DFT results

r²SCAN run on L12 MgPt₃, (221)-oriented surface finished: work function = 4.66 eV
r2SCAN+U run on rhombohedral Mn₂CrSbO₆ (space group #155), (011̄2)-oriented surface finished: surface energy = 1.02 J/m²
r2SCAN+rVV10 run on GdIn17As6TeSe35 (space group P1) finished: density = 5.47 g/cm³, energy above competing phases = 51 meV/atom, cohesive energy = 3.29 eV/atom
r²SCAN run on rhombohedral Ta₂Co₃Al (space group #166) finished: mean energy of a set of vacancies = 2.49 eV
r²SCAN run on tetragonal Na₅WSbS₈ (space group #82) finished: magnetic moment = 0.00 μB per atom
GGA-PBEsol run on cubic Al (space group #213) finished: density = 2.69 g/cm³, energy above competing phases = 65 meV/atom, states at Fermi level = 0.40 per eV per atom; vs observed: Al (fcc, Fm-3m): density 2.7 g/cm³
r²SCAN run on monoclinic Fe₅CoGe₆ (space group #10) finished: magnetic moment = 0.00 μB per atom
r²SCAN run on monoclinic PbCu₄Au₃O₁₂ (space group #3) finished: formation energy = -0.47 eV per atom
PBE0 run on monoclinic LiCaLaWO₆ (space group #7) finished: formation energy = -2.83 eV per atom
r²SCAN run on cubic Ni₂Zn₃Si (space group #227), H interstitial defect finished: binding energy of one added H atom = -0.57 eV, volume that one added H atom takes up = 4.5 Å³, change of the cell's net moment with one H atom added = 0.00 μB
r2SCAN+rVV10 run on orthorhombic Cd₂InAsTe₂ (space group #31) finished: formation energy = -0.44 eV per atom
r²SCAN run on VFe3B4 (space group P-4m2) finished: formation energy = -0.42 eV per atom